First-principles data

Ti6In2P [P-62m] by PET-OMat-S (machine-learned potential) -> average volume per atom 18 Å^3/atom
PtRhHf [Imm2] by PBEsol -> average volume per atom 16 Å^3/atom
Sc2Al2BiSb [I4mm] by rVV10 -> near-Fermi-level density of states (DOS, window half-width ≈ 0.2 eV) 0.431 states/eV per atom
Mg₂CaNAs [P4/mmm] by N12-SX -> calculated E_gap 0.7 eV